{"formula": "monoclinic In2PdAu", "sg": "Pm", "xc": "DFT-r2SCAN", "mean distance from the Pd site to its 9 nearest neighbours [Å]": 2.877}